Compound  Space group  Method  Remark  Highest zone-center phonon [cm-1]
La2TiZnAs2O2  P-4m2  GGA-PBEsol  without LO-TO splitting  431